Computed values

## Ir2Cu3Al3 [P3m1], neutral Al vacancy (6-fold site), 32-atom cell, from the pure elements
r²SCAN results
E_form: 2.3 eV

## Zn₂HfY [P4/mmm, No. 123], Li_Zn, 1 out of 16
r²SCAN results
density of electronic states g(E) within roughly 0.4 eV on either side of the Fermi level: 0.665 states/eV per atom

## Ag₃Sc₂Mg₂(10-11) slab [R-3m, No. 166], 8.1 Å thick film
HSE12s results
remark: doubtful: it includes the strain energy of another functional's geometry
γ_surf: 1.1 J m⁻²

## ordered SnSe₁.₅Te₀.₅ [Cc, No. 9]
r2SCAN+D3(BJ) results
density of electronic states g(E) within roughly 0.4 eV on either side of the Fermi level: 0.313 states/eV per atom